Calculated properties

RPA@r2SCAN predicts that monoclinic Nb2Ta2VAl (C2/m) has a formation energy referenced to the R-3m phases of Nb2V3Al and Nb2Ta3Al of -6.922 meV/atom.

WC predicts that monoclinic Nb2TaV2Al (C2/m) (remark: doubtful: it includes the strain energy of another functional's geometry) has a formation energy referenced to the R-3m phases of Nb2V3Al and Nb2Ta3Al of -2.948 meV/atom.